Computed values

formula; system; method; remark; ΔE relative to the polar Pca2_1 phase [meV per formula unit]
ZrO2, antipolar o-phase (Pbca), Nb on 12.5% and compensating vacancies on 3.12% of cation sites; fully relaxed, single Zr27Nb4O64 SQS; DFT-LDA; not checked against measurements; -16.9
Sr-doped, O-deficient tetragonal ZrO2 (P42/nmc) with Sr on 3.12% of cation sites and compensating vacancies on 1.56% of O sites; fully relaxed, single Zr31SrO63 SQS; HSE06 on r2SCAN+rVV10 geometries; the same calculation in r2SCAN+rVV10 missed its lab check; 22.7
monoclinic (P21/c) ZrO2 with La on 12.5% of the cation sites and compensating vacancies on 3.12% of the O sites, with the dopants clustered on neighbouring sites; Zr28La4O62 cell at its equilibrium lattice parameters; GGA-PBEsol; "not checked against measurements; the polar phase is strongly distorted; a more distorted form of the stress-free monoclinic phase is lower"; -11.2
antipolar o-HfO2 (Pbca) with 18.8% Sc cation substitution compensated by 4.69% vacancies on the O sublattice; fully relaxed, single Hf26Sc6O61 SQS; GGA-PBEsol; "not checked against measurements; the polar phase is strongly distorted; a more distorted form of the stress-free polar phase is lower"; -9.1